formula & space group & system & theory & remark & quadrupole coupling eQVzz/h of ¹²¹Sb [MHz] & net spin on the atom (in its Voronoi cell) [electrons] \\
\hline
cubic Y$_{2}$O$_{3}$ & Ia$\bar{3}$ & yttrium-site antimony, charge +1, spin 1/2, on the Y site with 6 O at a mean 2.28 Å, about C3 symmetry, nucleus: Sb with 6 O at 2.12 to 2.22 Å, part of the defect and with the most spin & r2SCAN on HSE06 geometries & this charge is never the stable one & -31.5 & 0.269 \\
rutile SnO$_{2}$ & - & tin-site aluminum complexed with tin-site antimony, charge +1, spin 1/2, about C1 symmetry, nucleus: Sb with 6 O at 1.99 to 2.02 Å, part of the defect, 4.14 Å from the atom with the most spin & r2SCAN on HSE06 geometries & - & -55.6 & 0.000 \\